{"formula": "KNaTa2O6", "sg": "Fm-3m", "xc": "PBEsol", "remark": "doubtful", "harmonic mean of the directional hole effective masses [m0]": 1.526}
{"formula": "Ge6SiO8", "sg": "F-43m", "xc": "PBEsol", "remark": "doubtful", "harmonic mean of the directional hole effective masses [m0]": 3.937}
{"formula": "Ca₂MgS₃", "sg": "Immm", "xc": "PBEsol", "harmonic mean of the directional hole effective masses [m0]": 0.491, "Voigt–Reuss–Hill shear modulus [GPa]": 42.87, "aggregate Young's modulus Y (VRH) [GPa]": 105.6, "Poisson's ratio (Hill)": 0.232, "speed of sound (longitudinal, polycrystalline) [km/s]": 6.771}
{"formula": "ZrSi₄C₅", "sg": "P3m1", "xc": "PBEsol+SOC", "remark": "doubtful", "harmonic mean of the directional hole effective masses [m0]": 0.729}
{"formula": "KRb3Pd2H4", "sg": "Amm2", "xc": "LDA", "harmonic mean of the directional hole effective masses [m0]": 1.689}
{"formula": "BiSbOSe2", "sg": "Cmc21", "xc": "LDA", "remark": "doubtful: it relaxed to a cell whose proportions differ from the given one's by over 8%", "harmonic mean of the directional hole effective masses [m0]": 0.467}
{"formula": "Ag₄TiTeS₃", "sg": "Cm", "xc": "r2SCAN", "remark": "doubtful", "harmonic mean of the directional hole effective masses [m0]": 1.192}
{"formula": "KIF₆", "sg": "R3̄", "xc": "rMS-RPBEl", "remark": "doubtful: this method may have relaxed the cell to another structure than the given one", "harmonic mean of the directional hole effective masses [m0]": 5.070}